formula & symmetry & case & theory & remark & result \\
\hline
wurtzite GaN with Mg on 4.17% of the cation sites and Nb on 2.08% of the cation sites & - & stress-free, one quasi-random Ga45Mg2NbN48 cell, single domain & DFT-LDA & the same calculation in r2SCAN+rVV10 missed its lab check & piezoelectric charge constant d33 3.2 pm/V; piezoelectric charge constant d31 -1.6 pm/V; piezoelectric charge constant d15 -3.5 pm/V; d33,f piezo coefficient of a clamped thin film (c-axis direction) 2.36 pm/V \\
Cu(111) (bare) versus SiOCH, represented by methylated amorphous SiO$_{2}$ with 2.8 Si–CH$_{3}$ and 1.4 OH per nm² & - & initial uptake of HfCl4 after the inhibitor acetylacetone (enol) (100 Pa; a layer with a one-molecule gap in each cell wherever it stays), partial pressure of the precursor: 10 Pa & transition-state theory on r2SCAN+rVV10 (no better than guessing on published processes) & this method missed its lab check on sticking probabilities; first steps on ideal surfaces, not a film's selectivity; one patch of a glass that a learned potential made; the slab may have a lower form; this approach missed its lab check on selectivity; uptake on Cu(111) may be too high & log10 of the ratio of the uptake rate on Cu(111) to that on SiOCH at 150 °C 0.7; log10 of the ratio of the uptake rate on Cu(111) to that on SiOCH at 250 °C 1.4; log10 of the ratio of the uptake rate on Cu(111) to that on SiOCH at 350 °C 1.8 \\
wurtzite AlN with Zn on 4.17% of the cation sites and Zr on 4.17% of the cation sites & - & stress-free, one quasi-random Al44Zn2Zr2N48 cell & r2SCAN+rVV10 & - & density (ρ) 3.540 g/cm^3; effective polar phonon frequency perpendicular to the c axis 654 cm-1; effective polar phonon frequency along c 586 cm-1 \\
nitrogen-on-oxygen substitutional defect in InGaZnO$_{4}$ (amorphous, low density, 5.24 g/cm³) & - & net defect charge 0, nitrogen forming bonds of 1.93 and 1.94 Å to gallium and 2.03 Å to zinc & r²SCAN & a learned potential made the glass & net Bader charge of that nitrogen atom -1.14 e \\
O migration along the hcp Ru (10$\bar{1}$1)[1$\bar{2}$10] symmetric tilt GB & - & - & r²SCAN & this method missed its lab check & energy barrier for interstitial oxygen migration parallel to [1$\bar{2}$10] 0.95 eV; energy barrier for interstitial oxygen migration parallel to [10$\bar{1}$$\bar{2}$] 1.88 eV \\
substitutional Pd on the W site in freestanding 2H-WSe$_{2}$ monolayer & - & - & dielectric-dependent range-separated hybrid r2SCAN & such values missed their lab check & (0/+1) donor level above the valence band 0.59 eV; donor ionization energy (0/+1) 1.99 eV; (+1/0) transition level referenced to vacuum -5.18 eV; acceptor ionization energy (-1/0) 1.65 eV; (-1/0) acceptor level below the conduction band 0.93 eV; (0/-1) transition level referenced to vacuum -4.12 eV \\
gas-phase dissociative ionization e⁻ + IrCp(thf) → Ir(thf)⁺ (rearranged) + Cp + 2 e⁻ & - & thf: tetrahydrofuran & PBE0-D3(BJ)//ωB97X-D3(BJ) & not checked against measurements; a ground state's spin is unsure & thermodynamic threshold (T = 0 K) 8.64 eV \\
HBr adsorbed on fluorinated monoclinic HfO2(-111), with 18.3 F per nm² & - & coverage 0.76 per nm², intact & RPA@PBEsol//r2SCAN+rVV10 & not checked against measurements; the surface is metastable, as it has a lower form & E$_{ad}$ (negative values indicate attraction to the surface) -0.27 eV \\
glassy ZrO$_{2}$ & - & one Ne atom, at the TS, bottleneck of one cell, d(center–nearest atom) = 1.49 Å in the unperturbed host, guest–host d$_{min}$ = 2.19 Å for Ne···O & r2SCAN+rVV10 & a learned potential made the glass; bonds of the glass change & largest harmonic wavenumber of the guest species with the host immobilized 430 cm-1; 2nd highest harmonic frequency of the guest (host atoms fixed) 290 cm-1 \\
TiN(001)/amorphous Ta$_{2}$O$_{5}$/TiN(001) with an excess of 5.2 O atoms nm⁻² & - & Ti atom (bonded to 5 N at 1.94 to 2.13 Å; in the electrode's outer plane) in a stack & LAK ΔSCF on r2SCAN geometries & atoms' shifts narrowly missed their lab check; one small model of the interface & Ti 2p3/2 core-level binding energy referenced to E$_{F}$ and calibrated against one experimental peak 455.34 eV; Ti 2p chemical shift from the mean binding energy in the electrode interior 0.42 eV \\
gas-phase reaction BMeF2 → BF2 + Me & - & - & a collision-limit estimate on r2SCAN-D4//PBE0-D3(BJ) & not checked against measurements & upper bound on log10(k∞/s⁻¹) at 200 °C -29.2; upper bound on log10(k∞/s⁻¹) at 300 °C -20.9; upper bound on log10(k∞/s⁻¹) at 400 °C -15.1 \\
Cl_O in amorphous In-Ga-Zn-O (In:Ga:Zn = 1:2:1) & - & site-averaged, Fermi level at the conduction band minimum (n-type limit), ½Cl$_{2}$ and ½O$_{2}$ references & HISS & a learned potential made the glass; not checked against measurements & energy of formation for charge state +1 2.07 eV \\
YPdAl & Pnma, no. 62 & at the r2SCAN equilibrium geometry, lattice constants ordered b < a < c & r2SCAN + spin-orbit coupling + Boltzmann transport with a constant mean free path & the same calculation in r2SCAN missed its lab check & single-band carrier concentration at 295 K from the absolute value of the mean R$_{H}$ 3.94 ×10²² cm⁻³; Hall mobility per nm of mean free path at 295 K 0.798 cm² V⁻¹ s⁻¹ \\
tetragonal (P42/nmc) ZrO$_{2}$ doped with 6.25 at.% Si (cation basis) & - & polar-phase (001) in-plane lattice, ε$_{∥}$ = 0%, this phase in its lowest-energy epitaxial orientation, single quasirandom Zr$_{30}$Si$_{2}$O$_{64}$ supercell & r2SCAN+rVV10 & the tetragonal cell is distorted, and is tetragonal only on average & mean q$_{B}$(Si) 3.31 e; mean q$_{B}$(Zr) 2.69 e; mean q$_{B}$(O) -1.36 e \\
quartz (SiO$_{2}$) & P3$_{2}$21, no. 154 & complex of a Cu interstitial and N replacing O, charge -1, spin 1/2, about C1 symmetry, nucleus: O with 2 Si at 1.61 to 1.62 Å, 3.11 Å from the atom with the most spin & DD-PBE0 on HSE06 geometries & this charge is never the stable one & ¹⁷O A$_{iso}$ -7.54 MHz; anisotropic ¹⁷O hyperfine coupling constant b (A∥ = a + 2b) -1.00 MHz; ¹⁷O NQCC -5.77 MHz; Voronoi spin population of the atom 0.011 electrons \\
bare W(110) surface & - & reaction Hf(MeCp)2Me(OMe) → C14H19HfO* + H* (by C-H scission; Hf(MeCp)2Me(OMe) = methoxo(methyl)bis(methylcyclopentadienyl)hafnium), surface cell area 1.13 nm² & optB88-vdW//r2SCAN+rVV10 & not checked against measurements & final-state energy with products adsorbed, relative to reactants at infinite separation -3.14 eV \\
gas-phase reaction La(NEtMe)3 → LaH(NEtMe)2 + MeN=CHMe & - & - & ωB97M(2)//PBE0-D3(BJ) & not checked against measurements; the saddle lies below the separated products & Δ‡H at 298 K (one step) 88.8 kJ/mol \\
O$_{3}$ adsorbate on the clean (111) surface of iridium & - & non-dissociative adsorption, θ = 0.98 nm⁻² & rev-vdW-DF2 & at best metastable, as a reacted form is lower in r2SCAN+rVV10 & shortest O(adsorbate)-Ir(surface) bond length 1.98 Å \\
gas-phase dissociative ionization e⁻ + GaMe(OiPr) → GaMe⁺ + OiPr + 2 e⁻ & - & - & B2GP-PLYP-D3(BJ)//ωB97X-D3(BJ) & not checked against measurements & thermodynamic threshold (T = 0 K) 10.22 eV \\
Cu & Fm-3m & Si-S pair (Si on Cu's site and S on Cu's site), 108-site supercell, 3.79 Å apart, on lattice sites 3.57 Å apart, sharing 4 host neighbours & r²SCAN & - & nearest S–Cu separation 2.45 Å; distance of the sulfur atom from its nominal lattice position 0.20 Å \\
gas-phase reaction AlH2(SiH3) → AlH2 + SiH3 & - & - & a collision-limit estimate on r2SCAN-D4//PBE0-D3(BJ) & not checked against measurements & upper bound on log10(k∞/s⁻¹) at 200 °C -13.1; upper bound on log10(k∞/s⁻¹) at 300 °C -7.9; upper bound on log10(k∞/s⁻¹) at 400 °C -4.3 \\
amorphous 1:1:4 indium-gallium-zinc oxide & - & O atom (bonded to 4 Zn; to 3 Zn without the defect; 3.00 Å from the defect) at interstitial H (charge -1; as H on metal; nearest metals Ga at 1.5 Å, In at 2.3 Å, Zn at 2.5 Å, Zn at 2.5 Å and Zn at 3.1 Å) & LAK on r2SCAN geometries & such values missed their lab check; a learned potential made the glass; usually not the lowest form at this charge; includes a lasting rearrangement of the glass & C_Q (e²qQ/h) of ¹⁷O 1.75 MHz \\
H-Ge(111) surface with each top Ge atom singly terminated & - & etch step (*Ge)2GeF2 + HF(g) → (*Ge)GeF3 + *GeH (HF breaking the Ge-Ge back bond; once the site has reacted with 1 HF), cell area 1.25 nm² & RPBE//r2SCAN+rVV10 & not checked against measurements & ΔE$_{ads}$ prior to reaction (< 0 when bound) -0.17 eV; product energy relative to the separated reactants 0.26 eV \\
gaseous VI2⁺ & - & triplet, cation of: vanadium diiodide & ωB97X-D3(BJ) & - & center–ligand internuclear distance R(V–I) 2.407 Å; θ(I–V–I) 113 deg \\
amorphous 1:3:6 indium-gallium-zinc oxide & - & Zn atom (neighbours O at 1.94, 2.00 and 2.03 Å; nearest metal Zn at 2.84 Å; 1.81 Å from the defect) with the most spin in its sphere at an O vacancy (charge +1; the missing O was bonded to 4 Zn; nearest metals Zn at 1.8 Å, Zn at 2.1 Å, Zn at 2.7 Å, Zn at 2.8 Å and Ga at 3.5 Å) & HSE06 on r2SCAN geometries & a learned potential made the glass; this form is never the stable one in HSE06 & integrated s spin density within the atom's PAW sphere 0.085 electrons; on-site p spin magnetisation within the PAW radius 0.062 electrons; l = 2 spin population in the atom's PAW augmentation sphere -0.002 electrons \\
an isolated pair of neutral C and Ar atoms & - & lowest electronic state found, positive if the Ar end is positive & scalar-relativistic r2SCAN & - & permanent dipole moment (PDM) at R = 2.4 Å 1.17 D \\
Ge at the Σ17 (530)[001] symmetric tilt boundary in bcc Mo & - & one solute per 0.87 nm² of boundary area & RPBE & only its sign in r2SCAN was checked against measurements & effect of solute on work of separation, per solute atom, Rice-Wang (positive = cohesion-enhancing, negative = embrittling), without solute rearrangement to other surface sites -1.43 eV \\
clean Pt(111) compared with amorphous SiO$_{2}$ with an OH density of 4.1 nm⁻² & - & initial uptake of HfCl4 after the inhibitor 3-hexyne (100 Pa; a layer with a one-molecule gap in each cell wherever it stays), partial pressure of the precursor: 10 Pa & transition-state theory on optB88-vdW//r2SCAN+rVV10 (no better than guessing on published processes) & r2SCAN+rVV10 missed its lab check on sticking probabilities; first steps on ideal surfaces, not a film's selectivity; one patch of a glass that a learned potential made; the limits are for a further step that takes 1 s or no time; the slab has a lower form; this approach missed its lab check on selectivity; uptake on Pt(111) may be too low & lower limit of log10 of the uptake-rate ratio Pt(111)/SiO$_{2}$ at 150 °C -7.4; lower limit of log10 of the uptake-rate ratio Pt(111)/SiO$_{2}$ at 250 °C -9.1; lower limit of log10 of the uptake-rate ratio Pt(111)/SiO$_{2}$ at 350 °C -10.2; upper limit of log10 of the uptake rate on Pt(111) over that on SiO$_{2}$ at 150 °C 0.0; upper limit of log10 of the uptake rate on Pt(111) over that on SiO$_{2}$ at 250 °C 0.0; upper limit of log10 of the uptake rate on Pt(111) over that on SiO$_{2}$ at 350 °C 0.0 \\
gaseous SiH3(iPr) & - & - & PBE0-D3(BJ) & - & distance from the central Si to the ligand H atom 1.488 Å; distance from the central Si to the ligand C atom 1.883 Å; IAO net atomic charge on the central silicon atom 0.62 e; q$_{Bader}$(Si), central atom 2.70 e \\
rutile MgF$_{2}$ & P4$_{2}$/mnm, no. 136 & H replacing F, using elemental reference phases for the atomic chemical potentials & rev-vdW-DF2 with HSE06 band edges & not checked against measurements & defect formation energy at mid-gap 5.22 eV; defect charge state q (E$_{F}$ at midgap) 0.00 e \\
reaction P2* → 2 P* on Si-terminated MnP-type RhSi(011) (axes b < a < c) & - & - & rev-vdW-DF2 & - & phosphorus–phosphorus distance in the transition structure (bond being broken) 2.71 Å; abs(ν$_{imag}$) at the TS, rigid slab 32 cm-1; net Bader charge of the adsorbate at the transition state -0.68 e; ZPE correction to the forward barrier -0.02 eV \\
gas-phase reaction GeCl3(NEt2) → GeHCl3 + EtN=CHMe & - & - & transition-state theory on PBE0-D3(BJ) & not checked against measurements & log10 of the first-order rate coefficient at the high-pressure limit, in s⁻¹, at 200 °C -16.2; log10 of the first-order rate coefficient at the high-pressure limit, in s⁻¹, at 300 °C -11.1; log10 of the first-order rate coefficient at the high-pressure limit, in s⁻¹, at 400 °C -7.5 \\